## hydrolytic cleavage of the Si-O bond in aqueous Si(CH3)(OH)2-OSiH3 (a cluster representing a low-k OSG dielectric), 4 further explicit waters, in pure water, associative path
LC-ωPBE-D3(BJ)/SMD//B3LYP-D4 results
remark: this method missed its lab check
Gibbs free energy of the reactant complex relative to the separated reactants at 25 °C: 14.2 kJ mol⁻¹
relative Gibbs free energy of TS1 (Si-O bond forming and 2 H transfers, 25 °C, separated reactants set to zero): 97.3 kJ mol⁻¹
ΔG(separated reactants → intermediate adduct) at 25 °C: 98.4 kJ mol⁻¹
ΔG(TS2, Si–O cleavage + H transfer) vs. separated reactants at 25 °C: 101.3 kJ mol⁻¹
product-complex free energy at 25 °C, referenced to the free reactants: 28.3 kJ mol⁻¹

## V_O near the HfO2/Si(001) interface, 6.5 Å into the amorphous HfO2 from interface 1, the upper (001) face of Si against HfO2
HISS results
remark: one site in one model; one charge is only metastable; the same calculation in HSE06 missed its lab check
+1/0 trap level above the silicon valence band edge: 1.61 eV

## aminated monoclinic HfO2(001) (bridging NH2: 3.8 nm⁻², bridging OH: 3.8 nm⁻²), O atom (in CHO2; bonded to C, and to Hf of the surface) of reacted HCOOH (split into CHO2 (on Hf) and H (on N)), coverage 0.95 per nm²
PBEsol ΔSCF on r2SCAN+rVV10 geometries results
remark: not checked against measurements; the surface is metastable, as it has a lower form; other products may be lower
O 1s binding energy minus that of O bonded to C in gaseous HCOOH: -1.89 eV

## a-Al2O3 with F coverage of 7.2 nm⁻², surface Al atom (bonded to F and 3 O, and to O of the adsorbate; 1.5 Å below the adsorbate-free surface's top heavy atom) beside intact adsorbed AlMe2(OiPr), coverage 0.90 per nm²
HSE06 ΔSCF on r2SCAN+rVV10 geometries results
remark: its lab check passed, but had no case like this; one small patch, and a learned potential made the glass; the surface is metastable, as it has a lower form; a bond of the surface opens
ΔBE(Al 2p3/2) vs. the substrate peak: 0.40 eV

## near-interface Ge dangling bond with three Ge back-bonds at GeO2/Ge(001), 1.5 Å into the Ge from interface 2, total charge 0, reaction: Ge• + HF → Ge-F + H
HISS results
remark: one path at one site in one model; not checked against measurements
reaction energy from isolated reactants to isolated products: 1.29 eV

## RhAl (Pm-3m), vacancy-assisted Ti migration, on Al's site, paired with a vacancy of Al
PBEsol on r2SCAN geometries results
remark: not checked against measurements
Eb(solute–vacancy), with Eb > 0 for attraction: 0.09 eV

## zinc-blende Ge0.5Si0.5, Pd_{Si}
DD-RSH-CAM results
most positive thermodynamically stable charge state: 1 e

## initially clean W(110) with 21.2 F atoms added per nm², recoil ejection of F from the surface, kick along the outward normal to the F atom, which has 1 F-W bond to the surface and is outermost, 0.85 nm² cell at 0 K, one trajectory after a recoil of 6.779 eV
r2SCAN molecular dynamics results
local magnetic moment in the atomic spheres of the F at 6.86 fs: 0.00 Bohr magnetons
local magnetic moment in the atomic spheres of the F at 15.55 fs: 0.11 Bohr magnetons
local magnetic moment in the atomic spheres of the F at 27.18 fs: 0.38 Bohr magnetons
local magnetic moment in the atomic spheres of the F at 39.39 fs: 0.49 Bohr magnetons
local magnetic moment in the atomic spheres of the F at 56.79 fs: 0.56 Bohr magnetons

## amorphous Ga2O3, H atom (neighbours Ga at 1.59 Å (which has 3 O), Ga at 2.19 Å (4 O); nearest O at 2.46 and 2.58 Å) at an O vacancy holding one H (charge 0; as H on metal; the missing O was bonded to 3 Ga; nearest metals Ga at 1.9 Å, Ga at 2.1 Å, Ga at 2.1 Å, Ga at 3.1 Å and Ga at 3.6 Å)
HSE06 on r2SCAN geometries results
remark: not checked against measurements; a learned potential made the glass; this form is never the stable one in HSE06
isotropic hyperfine coupling a_iso(¹H): 3.6 MHz
principal hyperfine parameter Aii of ¹H (smallest in magnitude): 2.6 MHz
principal hyperfine parameter Aii of ¹H (second largest in magnitude): 3.0 MHz
strongest principal hyperfine coupling to the hydrogen-1 nucleus: 5.3 MHz

## wurtzite GaN (P63mc), Mg on Ga's site next to P on N's site, charge 0, spin 1/2, about C3v symmetry
DD-PBE0 on HSE06 geometries results
total gallium spin population: 0.04 electrons
total magnesium spin population: 0.05 electrons
total nitrogen spin population: 0.38 electrons
total phosphorus spin population: 0.53 electrons

## clean, 2×1-reconstructed (001) face of silicon, band of the Si-H stretch of SiH bonded to C and two Si (one mode per cell) at the reacting site after the step Si2H6(g) → Si2H5* + H* (at the two atoms of one dimer (bare Si and bare C)), 2.4 nm² cell
r2SCAN+rVV10 results
remark: not checked against measurements; the product may have lower forms
out-of-plane IR intensity per cell: 4.8 km/mol

## non-crystalline SiO2 with free OH at an areal density of 1.4 nm⁻², etch step (*O)3Si(OH) + H2O(g) → (*O)2Si(OH)2 + *OH (H2O breaking the Si-O back bond, with a neighbouring group of the surface as the proton's relay), at the Si that starts bonded to O at 1.62, O at 1.64, O at 1.64 and O at 1.66 Å, whose 1.64 Å bond breaks, 1.45 nm² cell
rev-vdW-DF2//r2SCAN+rVV10 results
remark: not checked against measurements; one patch of a glass that a learned potential made; one site of one small amorphous model; the surface is metastable, as it has a lower form
E_ads of the reactant (negative if bound): -0.97 eV
reaction energy at the most favourable site found (product relative to separated reactants): -1.70 eV